Calculated properties

According to PBEsol, a (101) slab of rutile germania (9.7 Å film) has a calculated direct gap E_g,dir of 1.761 eV. Experimentally, bulk GeO2 (rutile, P42/mnm) has a band gap of 4.68 eV.

At the PBEsol level, a sheet of YOI shows an a of 3.892 Å and a height difference Δz between the highest and lowest atoms of 5.940 Å.